With RPBE//r²SCAN+rVV10, we obtain for the etch step (*O)3Si(OH) + HBr(g) → (*O)3SiBr + H2O(g) (HBr replacing OH) on α-cristobalite SiO2(101) with 4.9 single Si-OH groups per nm² (surface area of 1.63 nm² per cell) (remark: not checked against measurements) a reactant adsorption energy before reaction (negative means binding) of -0.08 eV, an energy change of reaction, separated reactants to products after desorption of 0.25 eV, a ΔE_rxn (separated reactants → separated products, most favourable site found) of 0.21 eV, a reaction energy with products still adsorbed, relative to the separated reactants of -0.03 eV and an E_des of the gaseous product of 0.28 eV.
With B2GP-PLYP-D3(BJ)//ωB97X-D3(BJ), we obtain for gaseous PtO (name: platinum monoxide) (remark: not checked against measurements) a vertical ionization energy of 10.11 eV.
With DD-r²SCAN, we obtain for a F interstitial defect in baddeleyite-type hafnium oxide (N↑ − N↓ equivalent to 2 μB at q = +1 and 1 μB at q = 0, higher-lying local minimum at q = 0) (remark: the same atoms are lower as another defect; the host also self-traps holes; such values missed their lab check) a vertical photoionization energy for hole emission from charge state +1 of 2.72 eV.
Calculations on CH2CO adsorbed on Mo(321) with detailed balance with unit sticking on rev-vdW-DF2 (remark: this method missed its lab check on binding energies) yield a log10 of the thermal desorption rate constant k_des in s⁻¹ at 200 °C of -13.7, a log10 of the thermal desorption rate constant k_des in s⁻¹ at 300 °C of -8.2 and a log10 of the thermal desorption rate constant k_des in s⁻¹ at 400 °C of -4.3.
With r2SCAN, we obtain for H at the coincidence interface of Ru(0001) with bcc Ta(110) (one solute atom per 0.76 nm², matched at 6:5 surface cells, rotated by 19.5°, Ta strained by 0.2% and -1.8%) (remark: not checked against measurements; an idealized interface, with no sites tried inside the Ta; the conductor would break within itself first) an E_seg^FS, interstitial solute from bulk Ru to the Ru fracture surface (negative = bound) of -0.95 eV.
With r2SCAN, we obtain for an O atom (bonded to 2 Ga and 2 Zn; 3.01 Å from the defect) at an O vacancy (charge 0; the missing O was bonded to 1 In and 2 Ga; nearest metals Ga at 1.5 Å, Ga at 1.7 Å, In at 2.4 Å, In at 3.2 Å and Ga at 3.6 Å) in amorphous InGaZnO4 (cooled at 3 K/ps) (remark: not checked against measurements; a learned potential made the glass; with the core hole its sign may differ) an initial-state O 1s core-level shift (CLS) from the mean O binding energy in the defect-free film of 0.71 eV and a ΔE_B(O 1s, initial state) with respect to the same site in the defect-free cell of -0.12 eV.
Calculations on a complex of an O-for-C substitution and an O-for-C substitution in 4H-silicon carbide (4H polytype, charge 0, C1 symmetry, local vibrational mode: the 2nd highest of 2, in a phonon gap) with PBEsol at r²SCAN's lattice (remark: its lab check passed, but had no case like this) yield a harmonic vibrational frequency of 656 cm^-1.
Calculations on *CH3N(C)CHCH(O)N(CH)CH3 → *CH3N(C)CH(O)CHN(C)CH3 + *H over Co(0001) with optB88-vdW//rev-vdW-DF2 (remark: not checked against measurements) yield a Δ_rE for separately adsorbed species of -0.61 eV.
With r²SCAN-D4//ωB97X-D3(BJ), we obtain for the reaction SnClI(g) + e⁻ → SnCl⁻(g) + I(g) (remark: not checked against measurements) a 0 K thermochemical limit for the reaction of 1.31 eV.
Calculations on CF3 adsorbed on Si(100)-(2×1) with one OH and one H per dimer, all OH on the same side of the row (coverage 0.85 per nm², reacted: split into CF2 (on Si) and F (on Si), 1 C-F bond opened) with r²SCAN+rVV10 (remark: not checked against measurements; other products may be lower) yield an adsorption energy of the reacted state relative to the gas-phase molecule (negative if exothermic) of -2.25 eV.
With binary-encounter-Bethe (BEB) theory on Hartree-Fock orbitals with an ωB97M-V threshold, we obtain for gaseous SH(OiPr) (name: hydrido(isopropoxo)sulfur) (remark: not checked against measurements) a total ionisation cross section σ_ion for 70 eV electrons of 12.9 Å², a total ionisation cross section σ_ion for 100 eV electrons of 12.6 Å², a total ionisation cross section σ_ion for 200 eV electrons of 10.1 Å², a total ionisation cross section σ_ion for 500 eV electrons of 5.94 Å² and a total ionisation cross section σ_ion for 1000 eV electrons of 3.60 Å².
With HSE06 on r²SCAN geometries, we obtain for an H atom (neighbours Zn at 1.78 Å (which has 5 O); nearest O at 2.14 and 2.38 Å) with the most spin in its sphere at interstitial H (charge 0; as H on metal; nearest metals Zn at 1.8 Å, Ga at 2.7 Å, Zn at 2.9 Å, In at 2.9 Å and In at 3.2 Å) in amorphous 1:1:2 indium-gallium-zinc oxide (remark: a learned potential made the glass; the structure isn't a minimum in HSE06; this form is never the stable one in HSE06) a s-orbital spin population in the atom's PAW sphere of 0.297 electrons.
Calculations on an In atom (bonded to 5 O at 2.04 to 2.24 Å) in amorphous 5:1:6 indium-gallium-zinc oxide (quenched, defect-free, sample ID 3) with LAK on r²SCAN geometries (remark: such values missed their lab check, which had only other elements; a learned potential made the glass) yield a ¹¹⁵In quadrupolar coupling constant C_Q of -143 MHz.
Calculations on a Sn-for-C substitution in B4C (boron carbide) (Cm, #8) (site 2a, first coordination shell 6 × B, average site–B distance 1.74 Å) with r2SCAN yield a minimum Sn–B interatomic distance in charge state 0 of 1.92 Å, a displacement of Sn from the lattice site in charge state 0 of 0.33 Å, a minimum Sn–B interatomic distance in charge state -2 of 1.97 Å and a displacement of Sn from the lattice site in charge state -2 of 0.43 Å.
Calculations on the first transition state in the aqueous cleavage of the Si-Si bond of Si(SiH3)2(OH)-SiH3 (a cluster model of silicon) by water (helped by ethylenediamine) (3 further explicit waters, etchant at 1 mol/L, associative path; at this point: Si-O forms and H transfer) with ωB97M-V/SMD//B3LYP-D4 yield a Wiberg index of the scissile Si–Si bond to the leaving group of 0.96, an IAO charge on the central Si atom of 0.52 e, an IAO charge q(Si) of the leaving atom of 0.37 e and a Wiberg bond index (WBI) for the incipient Si–O bond of 0.10.
With LDA, we obtain for P21/c-phase HfO2 with 6.25% of the cation sites taken by Al and 3.12% of the anion sites taken by F (relaxed lattice parameters and positions (zero stress), one Hf30Al2O62F2 SQS, no configurational averaging) (remark: not checked against measurements) a direction-averaged optical permittivity of 4.83.
With a collision-limit estimate on r²SCAN-D4//PBE0-D3(BJ) with Lindemann falloff, we obtain for the gas-phase reaction CH3 → CH2 + H (remark: not checked against measurements) a log10 of the upper limit to the rate constant in s⁻¹ at 300 °C in 100 Pa of N2 of -29.7.
Calculations on the aqueous cleavage of the Si-O bond of Si(CH3)3-OSi(OH)3 (a cluster model of a silylated oxide or low-k film) by water (helped by H2SO4) (microsolvated by 3 additional H2O, c(preassociated etchant) = 1 mol/L, direct path without an adduct) with PBE0-D3(BJ)/SMD//B3LYP-D4 (remark: this method missed its lab check) yield a ΔG(separated reactants → reactant complex) at 25 °C of 9.0 kJ mol⁻¹, a Gibbs energy of the transition state relative to the separated reactants (Si-O forms, Si-O breaks and H transfer, 25 °C) of 90.6 kJ/mol and a ΔG of the product complex vs. separated reactants (25 °C) of 27.1 kJ mol⁻¹.
Calculations on the reaction Si-N + H2O → Si-OH + H-N of one molecule with one Si-N bond in amorphous Si28B24N54C8H10 cell representing SiBCN with 8 at.% H (at one 1.72 Å bond picked as typical, with the attacked Si bonded to 3 N and 1 C, and the leaving N to 1 B and 2 Si at angles of 108° and 117° to the bond, in the product) with r²SCAN+rVV10 (remark: the glass is a bond-switching model; other bonds change too; the attacked bond doesn't fully break) yield an interatomic distance from the attacked Si center to the leaving-group N of 1.99 Å, a d(Si–O) between the attacked atom and the O from the molecule of 1.85 Å, an O–H distance (O from the molecule, H the transferred atom) of 3.10 Å and an interatomic distance between the departing N and the migrating H of 1.02 Å.
Calculations on a free-standing (101) slab of polar orthorhombic (Pca21) Hf0.5Zr0.5O2 with 8 cation layers (polar axis: c, cation order: alternating Hf/Zr planes, biaxial strain: +1.5%, adsorbates: none) with one-shot HSE06 on r²SCAN+rVV10 orbitals and geometries (remark: not checked against measurements) yield a ΔE_bulk of the parent crystal at the same strain vs. the strain-free m-phase (P21/c) of 83.3 meV per cation.
Calculations on an Al-for-Ce substitution in ceria (CeO2) with DD-RSH-CAM (remark: this method missed its lab check) yield a highest thermodynamically stable charge state of 3 e and a minimum stable charge q_min of -1 e.
With HISS + transition-state theory with a kT/h prefactor, we obtain for a Si dangling bond back-bonded to two Si atoms and one O atom near the interface of a Si(001)/SiO2/Al-doped HfO2 stack (0.5 Å into the Si from interface 1, the upper (001) face of Si against SiO2, total charge 0, reaction: Si• + H2 → Si-H + H) (remark: one path at one site in one model; the same calculation in HSE06 missed its lab check) a log10(k_f/s⁻¹) with zero-point energy correction at 125 °C of 3.2 and a log10(k_f/s⁻¹) with zero-point energy correction at 400 °C of 7.4.
With B3LYP-D4/C-PCM, we obtain for the third transition state in the aqueous cleavage of the Ge-O bond of Ge(OH)2F-OGe(OH)3 (a cluster model of GeO2) by F⁻ (3 further explicit waters, etchant at 1 mol/L, associative path; at this point: 2 H transfers) a Ge-O bond distance (bond to the leaving group) of 2.003 Å and a magnitude of the imaginary vibrational frequency of 557 cm^-1.
Calculations on Fe solute atom at an Cu lattice site, coherent TB on (111), in Cu (copper) (Fm-3m, #225) with r2SCAN (remark: an electronic state is unsure) yield a Q_Bader(Fe), site nearest the fault plane of 0.43 e, a nearest-neighbour distance of Fe at the site closest to the fault plane of 2.532 Å, an iron Bader net charge away from the fault (bulk-like site) of 0.43 e, a d_NN(Fe) far from the fault of 2.537 Å and a relaxation volume far from the fault of 1.4 Å³.
With transition-state theory on optB88-vdW//r²SCAN+rVV10, we obtain for the reaction Ru(EtCp)2 → C14H17Ru* + H* (by C-H scission; Ru(EtCp)2 = bis(ethylcyclopentadienyl)ruthenium) at a full inhibitor layer of chlorotrimethylsilane (bound by SiMe3Cl → SiC3H8Cl* + ½ H2; 1.9 per nm²), less one molecule per cell, on clean ruthenium (0001) surface (lateral cell area 1.57 nm², under 10 Pa of gas) (remark: not checked against measurements; an unconfirmed saddle; the inhibitors move aside, over an unknown barrier; the reference layer relaxed to a lower form; with estimated vibrations) a k_B T² d ln k/dT for the reaction from the adsorbed state at 250 °C of 0.53 eV, a log10[k(250 °C)/s⁻¹] for the adsorbed precursor state reacting of 8.0, a log10(k_−1/s⁻¹) for the reverse step at 250 °C of 10.5 and a log10 of the fraction of impinging molecules that react at 250 °C of 0.0.
With r2SCAN, we obtain for vacancy-mediated Ag diffusion in TiSi2 (titanium disilicide) (Fddd, #70) (substitutional on the Si site, paired with V_Si, lattice parameters a < b < c) a QTAIM charge of Ag in the ground-state configuration of -0.64 e, an Ag magnetic moment in the lowest-energy configuration of 0.0 μ_B, a defect relaxation volume in the ground state of 5.9 Å³, a shortest Ag-Si distance in the lowest-energy state of 2.58 Å and a shortest Ag-Ti distance in the lowest-energy state of 2.59 Å.
Calculations on SiH3(NMe2) adsorbed on hydroxylated bixbyite In2O3(111), with 3.4 bridging OH per nm² (coverage 0.56 per nm², reacted: split into SiC2H8N (on O) and H (on O), 1 Si-H bond opened) with rev-vdW-DF2//r²SCAN+rVV10 (remark: not checked against measurements; electrons probably enter the slab's conduction band, so it's sensitive to the cell and method; other products may be lower) yield an adsorption energy of the reacted state relative to the gas-phase molecule (negative if exothermic) of -1.92 eV.
Calculations on an N vacancy near the interface of SiO2 on Si3N4 (3.1 Å into the amorphous Si3N4 from interface 1, at a site bonded to 3 Si) with r2SCAN (remark: one site in one model; the glass itself may hold the carrier; not converged with the cell's size; the same calculation in HSE06 missed its lab check) yield a Fermi level above the amorphous Si3N4 VBM at which charge states -1 and -3 have equal formation energy of 2.73 eV and a Fermi level above the amorphous Si3N4 VBM at which charge states -3 and -4 have equal formation energy of 3.42 eV.
With r²SCAN+rVV10, we obtain for monolayer PtSe2 on monolayer HfSe2 in antiparallel AbC BaC stacking (stacking order: bottom → top, anions: uppercase, in-plane lattices: strained to match) (remark: not checked against measurements) a total energy relative to the AbC AcB stacking of 15.85 meV per unit cell, a d_int (distance between the layers' facing atomic planes) of 3.167 Å, an electrostatic potential of the top vacuum region relative to the bottom one of -163.8 mV, a wavenumber of the rigid-layer shear mode of 11.3 cm^-1, an interlayer breathing mode of rigid layers of 24.6 cm^-1 and an interlayer electron transfer (bottom to top) of 4.77 ×10¹² cm⁻².
With LAK on r²SCAN geometries, we obtain for an O atom (bonded to 2 In and 1 Ga; to 3 In and 1 Ga without the defect; 1.93 Å from the defect) at an O vacancy (charge +2; the missing O was bonded to 3 In and 1 Ga; nearest metals Ga at 1.9 Å, In at 2.3 Å, In at 2.5 Å, In at 2.5 Å and In at 3.4 Å) in non-crystalline In-Ga oxide of metal composition In:Ga = 3:1 (remark: such values missed their lab check; a learned potential made the glass; includes a lasting rearrangement of the glass) a nuclear quadrupole coupling constant C_Q of ¹⁷O of -3.83 MHz.
Calculations on O⁺ fragment ion production via e⁻ + RuO2(OH)2 → RuO(OH)2 + O⁺ + 2e⁻ in the gas phase with CCSD(T)//ωB97X-D3(BJ) (remark: not checked against measurements; a large triples correction; a ground state's spin is unsure) yield a 0 K thermochemical limit for the reaction of 17.89 eV.
Calculations on the etch step *SnF + HCl(g) → *SnF-Cl + H (on 1 F) (HCl splitting its H-Cl bond) on fluorinated rutile SnO2(110) (4.7 terminal F/nm², 4.7 bridging F/nm²) (surface area of 1.29 nm² per cell) with HSE06-D3(BJ)//r²SCAN+rVV10 (remark: not checked against measurements; sensitive to the slab's thickness) yield a reactant adsorption energy before reaction (negative means binding) of -0.33 eV.